DFT results

| crystal | symmetry | system | theory | remark | work function [eV] |
|---|---|---|---|---|---|
| Zr6SiSb2 | P-62m | (10-10) surface, 13.0 Å film | vdW-DF2 | - | 3.38 |
| GaPd₂Y(100) surface | Pnma, no. 62 | 10.9 Å film | WC | - | 4.39 |
| BaSrCdPBi(010) surface | Cmc2₁, no. 36 | 17.0 Å film | rMS-RPBEl | - | 2.03 |
| Ni₂ZrSi₂(100) surface | I4/mmm, no. 139 | 9.3 Å film | vdW-DF-cx | - | 4.40 |
| Pt₂Te(0001) surface | P6₃/mmc, no. 194 | 8.7 Å film | rVV10 | - | 5.30 |
| Ni₆MgGe₆(101̄1) surface | P6/mmm, no. 191 | 7.6 Å film | PBEsol | - | 4.75 |
| Ga₂Pd₂PtRh(110) surface | Pmc2₁, no. 26 | 7.2 Å film | HSE06 | - | 4.62 |
| MnPt2Cu6 | C2/m | (001) surface, 11.1 Å film | PBEsol | not the ground state | 5.00 |
| ScSrSb(100) surface | P4/nmm, no. 129 | 11.3 Å film | r2SCAN+SOC | - | 3.31 |
| vanadium monoboride (VB) | Pnma, no. 62 | (001) facet, 8.5 Å film | r2SCAN | - | 4.32 |
| ScCaSe₂(112̄0) surface | R3̄m, no. 166 | 3.9 Å film | PBEsol | - | 2.76 |
| AgHfGe₂(100) surface | P4/nmm, no. 129 | 3.8 Å film | r2SCAN+SOC | - | 4.60 |